Relaxed structures from a DFT study of interstitial F at the Si core of the 30° Shockley partial in SiC (F-43m)

They can include metastable forms and reference structures, such as a clean host or a free molecule. Learned potentials proposed many of the starting structures, and made any amorphous part.

The defect in the perfect supercell (C288FSi288, charge +1), relaxed in r2SCAN:
577
Lattice="16.0065 -15.0911 0 16.0065 15.0911 0 0 0 12.3218" pbc="T T T"
Si 16.01 -15.085 0.001
C 16.008 -13.198 0
Si 17.787 -12.574 0
C 12.454 -10.665 0.001
C 17.786 -10.687 0
Si 19.563 -10.064 0
Si 14.234 -10.045 0
C 8.891 -8.16 0.001
C 14.233 -8.163 0
C 19.565 -8.174 0
Si 21.339 -7.553 0.002
Si 10.672 -7.535 0
Si 16.011 -7.539 -0.001
C 10.672 -5.652 0
C 16.013 -5.655 -0.001
Si 7.111 -5.027 0
Si 12.452 -5.028 0
Si 23.136 -5.038 0.003
C 7.111 -3.143 0
C 12.452 -3.144 -0.001
Si 3.552 -2.515 -0.001
Si 8.891 -2.519 0
Si 14.231 -2.518 -0.001
C 3.552 -0.63 0
C 8.891 -0.635 0
C 14.232 -0.633 0
C 19.568 -0.624 -0.001
C 24.878 -0.493 0.037
Si 5.332 -0.007 0
Si 10.672 -0.013 0
Si 16.009 -0.002 -0.001
Si 21.341 0.013 0.002
Si 26.686 0.073 0.014
C 5.33 1.878 0
C 10.672 1.871 0.001
C 16.008 1.884 0
C 21.343 1.897 0.001
C 26.681 1.938 0.005
Si 7.11 2.495 0.001
Si 12.453 2.493 0.001
Si 17.785 2.517 0
Si 23.115 2.546 0.006
Si 28.465 2.549 0.002
C 7.107 4.379 0
C 12.454 4.377 0.004
C 17.784 4.403 0
C 23.117 4.424 0.002
Si 8.888 4.983 0.004
Si 14.229 5.018 0.002
Si 19.562 5.036 0
Si 24.897 5.051 0.002
C 8.889 6.864 0.004
C 14.225 6.908 0.002
C 19.56 6.921 0
Si 16.005 7.543 0
Si 21.339 7.553 0
C 15.999 9.431 -0.001
C 21.337 9.437 0
Si 17.781 10.062 -0.001
C 17.777 11.948 -0.001
Si 24.847 -2.329 0.07
Si 10.7 7.405 0.05
C 10.701 9.246 0.052
Si 15.12 -12.567 1.54
C 15.119 -10.682 1.54
C 20.452 -10.693 1.54
Si 16.898 -10.057 1.54
Si 11.562 -10.043 1.542
C 11.562 -8.162 1.541
C 16.899 -8.171 1.54
C 22.232 -8.183 1.538
Si 8.001 -7.535 1.541
Si 13.342 -7.538 1.54
Si 18.676 -7.545 1.54
C 8.001 -5.652 1.54
C 13.342 -5.655 1.54
C 18.682 -5.657 1.538
C 24.012 -5.673 1.536
Si 25.784 -5.06 1.529
Si 9.781 -5.027 1.54
Si 15.121 -5.029 1.539
Si 20.458 -5.029 1.537
C 4.44 -3.142 1.54
C 9.781 -3.144 1.54
C 15.122 -3.144 1.539
C 20.461 -3.141 1.535
C 25.784 -3.138 1.503
Si 6.221 -2.516 1.54
Si 11.562 -2.519 1.54
Si 16.899 -2.514 1.539
Si 22.232 -2.507 1.541
Si 27.561 -2.499 1.531
C 0.886 -0.627 1.54
C 6.221 -0.632 1.54
C 11.562 -0.636 1.541
C 16.899 -0.629 1.54
C 22.233 -0.616 1.543
C 27.563 -0.612 1.535
Si 2.666 0 1.54
Si 8.002 -0.01 1.541
Si 13.342 -0.01 1.541
Si 18.675 0.004 1.54
Si 29.347 0.014 1.539
C 2.666 1.887 1.54
C 8.002 1.875 1.541
C 13.343 1.874 1.542
C 18.675 1.889 1.54
C 29.345 1.899 1.539
Si 4.445 2.51 1.54
Si 9.782 2.493 1.543
Si 15.119 2.509 1.541
Si 20.451 2.524 1.542
Si 25.785 2.55 1.548
C 9.784 4.376 1.545
C 15.118 4.397 1.542
C 20.451 4.409 1.541
C 25.787 4.427 1.544
Si 6.223 5.018 1.54
Si 16.895 5.03 1.541
Si 22.227 5.046 1.543
C 16.893 6.917 1.541
C 22.228 6.929 1.541
Si 8.003 7.523 1.54
Si 13.343 7.529 1.546
Si 18.672 7.548 1.54
C 13.33 9.427 1.538
C 18.669 9.434 1.54
Si 15.112 10.06 1.539
Si 20.448 10.064 1.54
C 15.105 11.949 1.536
Si 16.89 12.579 1.538
Si 23.991 0.07 1.572
C 24 1.937 1.558
Si 11.572 4.979 1.559
C 11.582 6.848 1.578
Si 16.005 -15.086 3.08
C 16.005 -13.201 3.08
Si 17.785 -12.574 3.08
C 12.449 -10.68 3.08
C 17.785 -10.688 3.08
Si 14.229 -10.054 3.08
Si 19.564 -10.063 3.08
C 8.89 -8.161 3.082
C 14.23 -8.17 3.08
C 19.566 -8.175 3.079
Si 21.342 -7.55 3.08
Si 10.671 -7.537 3.081
Si 16.009 -7.543 3.08
C 10.672 -5.654 3.081
C 16.012 -5.658 3.079
C 21.346 -5.661 3.077
Si 7.111 -5.026 3.08
Si 12.452 -5.029 3.08
Si 17.789 -5.03 3.079
Si 23.121 -5.034 3.078
C 7.111 -3.142 3.08
C 12.453 -3.145 3.08
C 17.791 -3.143 3.078
C 23.124 -3.144 3.075
C 28.448 -3.139 3.071
Si 3.552 -2.513 3.079
Si 8.891 -2.518 3.08
Si 14.232 -2.519 3.08
Si 19.566 -2.512 3.079
Si 24.898 -2.51 3.073
C 3.553 -0.628 3.08
C 8.892 -0.634 3.081
C 14.232 -0.635 3.08
C 19.565 -0.626 3.08
C 24.897 -0.618 3.08
C 30.23 -0.623 3.078
Si 5.333 -0.002 3.08
Si 10.672 -0.011 3.081
Si 16.009 -0.003 3.08
Si 21.338 0.009 3.084
Si 26.675 0.016 3.081
C 5.334 1.884 3.08
C 10.674 1.873 3.083
C 16.009 1.884 3.081
C 21.34 1.896 3.083
C 26.675 1.9 3.08
Si 7.114 2.506 3.08
Si 12.456 2.493 3.087
Si 17.785 2.517 3.081
Si 23.111 2.545 3.092
Si 28.456 2.527 3.08
C 7.115 4.394 3.08
C 12.459 4.373 3.093
C 17.785 4.403 3.081
C 23.115 4.424 3.087
Si 8.894 5.014 3.081
Si 14.232 5.021 3.084
Si 19.561 5.036 3.081
Si 24.895 5.049 3.084
C 8.896 6.905 3.079
C 14.23 6.912 3.085
C 19.56 6.922 3.081
Si 10.674 7.527 3.085
Si 16.007 7.545 3.082
Si 21.338 7.555 3.081
C 10.671 9.426 3.075
C 16 9.433 3.08
C 21.337 9.439 3.08
Si 12.446 10.062 3.078
Si 17.78 10.063 3.08
C 17.777 11.949 3.079
Si 14.223 12.582 3.078
Si 15.117 -12.57 4.62
C 15.117 -10.685 4.62
C 20.453 -10.691 4.62
Si 11.56 -10.051 4.62
Si 16.896 -10.059 4.62
C 11.56 -8.167 4.62
C 16.898 -8.173 4.62
C 22.233 -8.179 4.619
Si 8 -7.534 4.621
Si 13.34 -7.541 4.62
Si 18.676 -7.546 4.62
C 8.001 -5.652 4.621
C 13.342 -5.657 4.62
C 18.678 -5.659 4.619
C 24.012 -5.664 4.617
Si 9.781 -5.027 4.62
Si 15.121 -5.031 4.62
Si 20.454 -5.031 4.618
Si 25.788 -5.034 4.617
C 4.44 -3.141 4.62
C 9.782 -3.144 4.62
C 15.122 -3.146 4.62
C 20.457 -3.144 4.618
C 25.789 -3.143 4.612
Si 6.221 -2.514 4.62
Si 11.562 -2.52 4.62
Si 16.899 -2.516 4.619
Si 22.231 -2.512 4.617
Si 27.565 -2.507 4.616
C 0.885 -0.626 4.62
C 6.223 -0.629 4.62
C 11.563 -0.636 4.621
C 16.899 -0.63 4.62
C 22.232 -0.625 4.62
C 27.564 -0.621 4.619
Si 2.666 0.001 4.62
Si 8.003 -0.005 4.62
Si 13.343 -0.012 4.621
Si 18.674 0.002 4.621
Si 24.007 0.011 4.622
Si 29.344 0.009 4.619
C 2.666 1.887 4.62
C 8.004 1.881 4.62
C 13.346 1.871 4.623
C 18.674 1.889 4.621
C 24.007 1.898 4.622
C 29.343 1.894 4.62
Si 4.446 2.513 4.62
Si 9.784 2.503 4.62
Si 15.12 2.509 4.622
Si 20.449 2.523 4.622
Si 25.785 2.53 4.621
C 9.785 4.391 4.62
C 15.121 4.397 4.622
C 20.45 4.409 4.622
C 25.786 4.413 4.621
Si 6.225 5.024 4.62
Si 11.564 5.014 4.622
Si 16.897 5.03 4.622
Si 22.225 5.049 4.623
C 11.563 6.907 4.622
C 16.895 6.918 4.622
C 22.226 6.93 4.622
Si 8.004 7.537 4.618
Si 13.34 7.543 4.621
Si 18.672 7.55 4.621
C 13.333 9.433 4.62
C 18.668 9.436 4.621
Si 15.113 10.063 4.62
Si 20.448 10.066 4.62
C 15.109 11.951 4.619
Si 16.891 12.579 4.619
Si 24.895 -2.512 6.149
Si 16.005 -15.086 6.16
C 16.005 -13.201 6.16
Si 17.785 -12.574 6.16
C 12.449 -10.681 6.16
C 17.785 -10.688 6.16
Si 14.229 -10.055 6.16
Si 19.564 -10.063 6.16
C 8.89 -8.163 6.16
C 14.23 -8.17 6.16
C 19.566 -8.176 6.16
Si 21.342 -7.551 6.159
Si 10.671 -7.537 6.16
Si 16.008 -7.544 6.16
C 10.671 -5.654 6.16
C 16.011 -5.658 6.16
C 21.345 -5.662 6.159
Si 7.111 -5.025 6.16
Si 12.451 -5.029 6.16
Si 17.788 -5.03 6.16
Si 23.119 -5.035 6.154
C 7.111 -3.142 6.16
C 12.453 -3.146 6.16
C 17.79 -3.144 6.16
C 23.123 -3.146 6.157
C 28.449 -3.138 6.161
Si 3.553 -2.513 6.16
Si 8.891 -2.517 6.16
Si 14.232 -2.52 6.16
Si 19.565 -2.513 6.158
C 3.554 -0.628 6.16
C 8.892 -0.633 6.16
C 14.233 -0.636 6.161
C 19.566 -0.627 6.16
C 24.898 -0.622 6.163
C 30.231 -0.623 6.16
Si 5.334 -0.002 6.16
Si 10.673 -0.01 6.16
Si 16.009 -0.003 6.161
Si 21.34 0.007 6.159
Si 26.676 0.014 6.158
C 5.335 1.884 6.16
C 10.674 1.875 6.159
C 16.009 1.883 6.161
C 21.341 1.893 6.161
C 26.675 1.898 6.16
Si 7.114 2.507 6.16
Si 12.455 2.497 6.158
Si 17.785 2.517 6.161
Si 23.114 2.537 6.156
Si 28.456 2.526 6.16
C 7.115 4.395 6.16
C 12.457 4.382 6.155
C 17.785 4.403 6.162
C 23.116 4.418 6.159
Si 8.894 5.016 6.159
Si 14.231 5.023 6.16
Si 19.561 5.036 6.161
Si 24.896 5.047 6.159
C 8.895 6.906 6.159
C 14.229 6.915 6.16
C 19.56 6.922 6.161
Si 10.672 7.532 6.155
Si 16.007 7.546 6.161
Si 21.338 7.556 6.161
C 10.669 9.428 6.163
C 15.999 9.434 6.162
C 21.337 9.439 6.161
Si 12.446 10.063 6.161
Si 17.78 10.064 6.161
C 17.778 11.95 6.16
Si 14.224 12.583 6.159
Si 15.119 -12.568 7.7
C 15.118 -10.683 7.7
C 20.452 -10.693 7.7
Si 16.897 -10.058 7.7
Si 11.561 -10.045 7.699
C 11.561 -8.163 7.7
C 16.898 -8.172 7.7
C 22.232 -8.183 7.7
Si 8.001 -7.535 7.7
Si 13.341 -7.539 7.7
Si 18.675 -7.546 7.699
C 8.001 -5.652 7.7
C 13.342 -5.655 7.7
C 18.68 -5.659 7.701
C 24.01 -5.673 7.697
Si 9.781 -5.027 7.7
Si 15.121 -5.029 7.7
Si 20.455 -5.032 7.699
Si 25.776 -5.048 7.699
C 4.441 -3.142 7.7
C 9.782 -3.144 7.7
C 15.122 -3.145 7.701
C 20.457 -3.144 7.7
C 25.787 -3.147 7.707
Si 6.221 -2.515 7.7
Si 11.562 -2.519 7.7
Si 16.899 -2.515 7.7
Si 22.228 -2.513 7.693
Si 27.563 -2.5 7.698
C 0.887 -0.626 7.7
C 6.222 -0.631 7.7
C 11.563 -0.635 7.7
C 16.899 -0.629 7.701
C 22.235 -0.623 7.701
C 27.563 -0.614 7.702
Si 2.667 0.001 7.7
Si 8.002 -0.008 7.7
Si 13.342 -0.01 7.7
Si 18.675 0.003 7.7
Si 23.999 0.045 7.684
Si 29.347 0.014 7.7
C 2.667 1.887 7.7
C 8.002 1.877 7.699
C 13.343 1.875 7.699
C 18.675 1.889 7.701
C 24.004 1.919 7.693
C 29.345 1.898 7.701
Si 4.445 2.511 7.7
Si 9.783 2.496 7.698
Si 15.119 2.509 7.7
Si 20.451 2.523 7.7
Si 25.786 2.544 7.694
C 9.785 4.382 7.696
C 15.118 4.397 7.7
C 20.451 4.408 7.701
C 25.787 4.423 7.698
Si 6.223 5.019 7.699
Si 11.569 4.993 7.69
Si 16.896 5.03 7.701
Si 22.227 5.045 7.699
C 11.574 6.875 7.678
C 16.893 6.918 7.701
C 22.228 6.928 7.7
Si 8.001 7.525 7.696
Si 13.343 7.538 7.699
Si 18.672 7.549 7.701
C 13.327 9.434 7.707
C 18.669 9.435 7.701
Si 15.112 10.063 7.702
Si 20.448 10.065 7.701
C 15.107 11.951 7.701
Si 16.892 12.579 7.701
Si 16.011 -15.084 9.239
C 16.008 -13.197 9.241
Si 17.787 -12.574 9.24
C 12.453 -10.668 9.24
C 17.786 -10.687 9.24
Si 19.562 -10.065 9.24
Si 14.233 -10.047 9.241
C 8.891 -8.16 9.24
C 14.232 -8.164 9.241
C 19.563 -8.176 9.24
Si 21.337 -7.556 9.237
Si 10.671 -7.535 9.24
Si 16.011 -7.54 9.241
C 10.672 -5.653 9.24
C 16.013 -5.656 9.241
C 21.351 -5.662 9.242
Si 7.111 -5.026 9.241
Si 12.452 -5.028 9.24
Si 17.79 -5.028 9.24
Si 23.128 -5.048 9.229
C 7.111 -3.143 9.241
C 12.452 -3.144 9.241
C 17.791 -3.142 9.241
C 23.132 -3.148 9.244
Si 3.553 -2.515 9.241
Si 8.891 -2.518 9.24
Si 14.231 -2.518 9.241
Si 19.566 -2.511 9.24
Si 24.853 -2.412 9.158
C 3.552 -0.63 9.241
C 8.892 -0.634 9.24
C 14.232 -0.634 9.241
C 19.568 -0.625 9.241
C 30.234 -0.616 9.242
C 24.892 -0.547 9.229
Si 5.332 -0.006 9.241
Si 10.672 -0.012 9.24
Si 16.009 -0.002 9.241
Si 21.341 0.012 9.239
Si 26.687 0.062 9.229
C 5.332 1.879 9.241
C 10.673 1.872 9.239
C 16.009 1.884 9.241
C 21.343 1.896 9.24
C 26.679 1.931 9.236
Si 7.111 2.498 9.24
Si 12.454 2.494 9.239
Si 17.785 2.517 9.241
Si 23.115 2.544 9.237
Si 28.464 2.545 9.239
C 7.109 4.383 9.24
C 12.454 4.378 9.236
C 17.784 4.403 9.242
C 23.117 4.422 9.239
Si 8.891 4.989 9.237
Si 14.23 5.019 9.24
Si 19.562 5.036 9.241
Si 24.897 5.05 9.239
C 8.891 6.876 9.236
C 14.226 6.909 9.24
C 19.56 6.921 9.241
Si 10.692 7.443 9.206
Si 16.005 7.543 9.241
Si 21.339 7.553 9.241
C 10.681 9.336 9.212
C 15.999 9.432 9.241
C 21.337 9.437 9.241
Si 17.781 10.062 9.241
C 17.778 11.948 9.241
Si 14.228 12.585 9.241
C 28.431 -3.131 9.252
Si 12.445 10.053 9.255
Si 15.132 -12.549 10.781
C 15.127 -10.67 10.781
C 20.443 -10.704 10.781
Si 16.902 -10.051 10.781
Si 11.563 -10.04 10.781
C 11.562 -8.16 10.781
C 16.902 -8.167 10.781
C 22.204 -8.214 10.781
Si 8.001 -7.535 10.781
Si 13.342 -7.536 10.781
Si 18.677 -7.542 10.781
C 23.981 -5.756 10.775
C 8.001 -5.652 10.781
C 13.343 -5.654 10.781
C 18.683 -5.655 10.78
Si 25.791 -5.606 10.786
Si 9.781 -5.027 10.781
Si 15.122 -5.028 10.781
Si 20.459 -5.027 10.78
C 4.44 -3.143 10.781
C 9.781 -3.144 10.781
C 15.122 -3.143 10.781
C 20.463 -3.139 10.779
C 25.781 -2.563 10.767
Si 6.221 -2.517 10.781
Si 11.562 -2.519 10.781
Si 16.899 -2.514 10.78
Si 22.234 -2.501 10.778
Si 27.655 -2.331 10.771
C 0.885 -0.628 10.781
C 6.221 -0.633 10.781
C 11.562 -0.636 10.781
C 16.9 -0.628 10.781
C 22.237 -0.614 10.781
C 27.609 -0.494 10.781
Si 2.665 -0.002 10.781
Si 8.001 -0.011 10.781
Si 13.341 -0.01 10.781
Si 18.676 0.004 10.781
Si 23.995 0.062 10.784
Si 29.383 0.068 10.781
C 2.663 1.883 10.781
C 8.001 1.873 10.781
C 13.342 1.875 10.781
C 18.676 1.89 10.781
C 24.005 1.931 10.78
C 29.365 1.936 10.781
Si 4.441 2.504 10.781
Si 9.782 2.49 10.781
Si 15.119 2.509 10.781
Si 20.452 2.524 10.781
Si 25.788 2.552 10.781
C 9.782 4.373 10.781
C 15.117 4.396 10.782
C 20.452 4.409 10.782
C 25.788 4.428 10.781
Si 6.211 4.995 10.781
Si 11.567 4.983 10.78
Si 16.895 5.029 10.782
Si 22.228 5.046 10.781
C 11.566 6.865 10.78
C 16.892 6.916 10.782
C 22.228 6.928 10.781
Si 7.962 7.443 10.782
Si 13.34 7.524 10.781
Si 18.672 7.548 10.782
C 13.332 9.419 10.78
C 18.669 9.434 10.781
Si 15.115 10.059 10.781
Si 20.449 10.064 10.781
C 15.108 11.947 10.78
Si 16.892 12.578 10.781
F 25.985 -4.02 11.127
C 21.356 -5.657 12.317
Si 17.79 -5.027 12.32
C 17.792 -3.141 12.32
C 23.145 -3.131 12.307
C 28.424 -3.138 12.299
Si 19.567 -2.51 12.319
C 30.233 -0.618 12.319
Si 12.441 10.031 12.313
Si 14.222 12.58 12.318
